Task: estimate the ωB97M-V//ωB97X-D3(BJ) result for the gas-phase dissociation NbHEt4⁺ (rearranged) → NbEt4 + H⁺ (remark: not checked against measurements).
Answer: E_diss at 0 K 10.01 eV

Q: What does DD-PBE0 on r²SCAN geometries give for an extra Ni atom in amorphous La2Hf2O7 (charge +3, Fermi level at mid-gap, mean over cells' lowest sites) (remark: not checked against measurements; a learned potential made the glass)?
A: The E_sol vs. isolated Ni atom is -1.58 eV.

Task: estimate the DFT (PBEsol) result for grain-boundary Pt in fcc Ir, S11 (113)[1-10] symmetric tilt boundary (0.86 nm² per solute atom) (remark: the same calculation in r2SCAN missed its lab check).
Answer: segregation energy at the most stable site, relative to a substitutional site in bulk Ir (negative = favorable segregation) -0.18 eV

Q: What does HSE06 ΔSCF give for an O atom (bonded to 3 Al at 1.79 to 1.97 Å; 3.6 Å from the defect's centre; 2.5 Å into the amorphous Al2O3 from the interface) at an O vacancy with added 2 H (charge +2; 0.1 Å into the amorphous Al2O3 from the interface) in a stack of amorphous Al2O3 on amorphous InGa3Zn2O8 (remark: atoms' shifts narrowly missed their lab check; one small model of the interface; includes a wider rearrangement of the stack)?
A: The E_B(O 1s, with defect) − E_B(O 1s, same atom without defect) is 0.46 eV.

Q: What does RPBE//rev-vdW-DF2 give for the dissociation step *CCF2 → *CF2 + *C on the (100) facet of Rh (remark: not checked against measurements)?
A: The reaction energy relative to isolated adsorbed species, without coadsorbate interactions is -0.51 eV.

Q: What does PBE0-D3(BJ)//ωB97X-D3(BJ) give for gaseous MnCp(CO)(OH2) (name: aqua(carbonyl)(cyclopentadienyl)manganese) (remark: not checked against measurements)?
A: The anion vertical detachment energy (anion consists of loosely bound fragments) is 1.34 eV.

Q: What does PBEsol on HSE06 geometries give for substitutional Ti on the Hf site paired with a vacant O site in ferroelectric orthorhombic hafnium(IV) oxide (charge -1, spin 1/2, on the O site with 4 Hf at a mean 2.18 Å, about C1 symmetry, nucleus: Ti with 6 O at 1.99 to 2.56 Å, part of the defect and with the most spin) (remark: transition-metal guests' couplings missed their lab check; the electron may be partly the host's own; the orbital term is left out, and may be large)?
A: The dipolar hyperfine constant T for ⁴⁷Ti (A∥ = a_iso + 2T) is 12.2 MHz.

Q: What does HSE06-D3(BJ)//r²SCAN+rVV10 give for the etch step Cl2(g) → Cl (on a further Ge) + Cl (on a further Si), with the surface's Si-Ge parted (the first reaction of Cl2 near the Ge-Si back bond of (*Ge)(*Si)(*SiH)GeH) on (100) surface of Si0.5Ge0.5 in the 2×1 reconstruction with one H at each end of every dimer (at a site with one Ge that starts bonded to H at 1.54, Si at 2.40, Si at 2.46 and Ge at 2.44 Å, 1.22 nm² cell) (remark: r2SCAN+rVV10 missed its lab check on barriers; another bond may react more easily; one random arrangement of the alloy)?
A: The E_act (adsorbed reactants → TS) is 0.56 eV, the transition-state energy relative to the separated reactants is 0.28 eV, the E_a,rev is 3.43 eV and the overall energy barrier (largest rise from any state to a later one) is 0.56 eV.

Q: What does r²SCAN on HSE06 geometries give for interstitial Ru in alpha-aluminum(III) oxide [R-3c] (charge -1, spin 1/2, about C1 symmetry, nucleus: O with 3 Al at 1.80 to 1.97 Å, 2.77 Å from the atom with the most spin) (remark: this charge is never the stable one)?
A: The oxygen-17 quadrupole coupling constant (QCC) is 2.46 MHz and the atomic spin population (Voronoi partitioning) is 0.070 electrons.

Task: estimate the harmonic transition-state theory on r²SCAN+rVV10//rev-vdW-DF2 result for Si3H8* → SiH3SiHSiH3* + H* on O-precovered, Si-terminated tetragonal WSi2(112) (12.9 O/nm²) (in-plane cell area 1.24 nm²) (remark: the same calculation in rev-vdW-DF2 missed its lab check on clean surfaces' barriers; the surface itself rearranges; it may split as it lands; may include a further rebuilding of the surface).
Answer: decadic logarithm of the forward rate coefficient in s⁻¹ at 200 °C 0.3, decadic logarithm of the forward rate coefficient in s⁻¹ at 300 °C 2.3 and decadic logarithm of the forward rate coefficient in s⁻¹ at 400 °C 3.7

Q: What does ωB97M-V/SMD//B3LYP-D4 give for In-As bond breaking by OH⁻(aq) in InAs modeled as an In(OH)2(H2O)-AsH2 cluster (reactants plus 2 explicit H2O, etchant conc. 1 M, hydrolysis route) (remark: this method missed its lab check; the metal has fewer neighbors than in many solids, so may react far more easily than its film; the metal may hold too few waters; ωB97M-V's barriers on metals are below measured ones)?
A: The Gibbs energy of activation at 25 °C taken as the largest increase from the reactants or any preceding minimum is 111.7 kJ mol⁻¹ and the log10 of the pseudo-first-order Eyring rate constant per bond in s⁻¹ at 25 °C and 1 mol/L etchant is -6.8.

Q: What does harmonic transition-state theory on rev-vdW-DF2 give for the surface reaction H2(ad) → 2 H(ad) on Mo(110) with coadsorbed PF3 (3.6 nm⁻²) (in-plane cell area 1.12 nm²) (remark: this method missed its lab check on clean surfaces' barriers; any barrier to entering the layer is left out)?
A: The log10 of the unblocked reaction probability per gas-surface encounter at 300 °C (no blocking by the layer) is 0.0.

Task: estimate the optB88-vdW//rev-vdW-DF2 result for the reaction CH3CH2I* → CH3CHI* + H* on Ru(0001) precovered with 1.3 DMPD per nm² (1.59 nm² cell, dmpd: 2,4-dimethylpentadienyl) (remark: the same calculation in rev-vdW-DF2 missed its lab check on clean surfaces' barriers; only an estimate, as no saddle converged; the clean surface's cell may differ in width; the clean surface's value is doubtful; further bonds break past the saddle).
Answer: transition-state destabilization relative to the clean surface, both energies referenced to the gas (positive = less stable) 0.86 eV

Q: What does HSE06 on r²SCAN geometries give for BP (F-43m) with C on 1.56% of the B sites (6.7×10²⁰ cm⁻³) (periodic array of neutral dopants, at the undoped r2SCAN lattice, no spin-orbit coupling) (remark: not checked against measurements)?
A: The ΔE_V on doping (host-core aligned) is -0.034 eV, the fraction of spectral weight preserved at the valence band edge is 99 %, the C character of the VBM is 0.4 %, the CBM energy of the doped crystal relative to the pristine CBM, after alignment at the host cores is -0.119 eV, the fraction of spectral weight preserved at the conduction band edge is 82 % and the C share of the CB edge is 3.5 %.

Task: estimate the DFT (r2SCAN) result for a single additional Al atom in cubic Ni3Si (trinickel silicide) [Pm-3m] (occupying a Ni site after displacing its Ni atom).
Answer: net Bader charge of aluminum 2.23 e, magnetic moment on the Al atom 0 μ_B, relaxation volume 21.9 Å3, shortest Al-Ni interatomic distance 2.30 angstrom and shortest Al-Si interatomic distance 2.60 angstrom

Task: estimate the LAK on r²SCAN geometries result for a Zn atom (bonded to 4 O; 2.42 Å from the defect) at interstitial H (charge -1; as H on metal; nearest metals Zn at 1.6 Å, In at 2.2 Å, Zn at 2.4 Å, In at 3.1 Å and Zn at 3.1 Å) in In-Zn-O in the amorphous phase (In:Zn at. ratio 1:2) (remark: such values missed their lab check; a learned potential made the glass; usually not the lowest form at this charge).
Answer: ⁶⁷Zn quadrupole coupling constant (C_Q) -18.2 MHz